- Si(001)-(2×1):H, reaction H* + H* → H2(g) (recombinative desorption; both atoms leave one Si atom) with both atoms from the first of two neighbouring top atoms that aren't dimerised (SiH-H and GeH-H), 2.36 nm² slab cell: rev-vdW-DF2//r2SCAN+rVV10 (remark: not checked against measurements) reaction energy to the separated products 1.38 eV, reaction energy to the adsorbed products, before desorption 1.63 eV
- surface reaction CH2C(O)CHCHCH_ads → CH2C(O)CHCCH_ads + H_ads on single-crystal Mo(110): r2SCAN+rVV10//rev-vdW-DF2 (remark: not checked against measurements) reaction energy with each species adsorbed separately -0.49 eV